First-principles data

r2SCAN predicts that a Mg8Au3Sn2(010) slab in Cmmm, #65 (6.8 Å film) has an E_surf of 0.82 J m-2.